Simulation summary

r²SCAN+rVV10 run on GaIrS3 (gallium iridium sulfide) (P21/m), 193Ir Mössbauer effect finished: iridium quadrupole splitting Δ = 1.95 mm/s, EFG tensor eigenvalue V_zz for Ir = 11.1 ×10²¹ V/m², η_Q(Ir) = 0.95